O24Ra7Ti8 [Pm-3m, no. 221], (100) slab / r²SCAN+rVV10 / surface energy σ: 0.93 J/m^2
Mg4TeSe3 [R-3m] / r2SCAN / bulk modulus B0: 61 GPa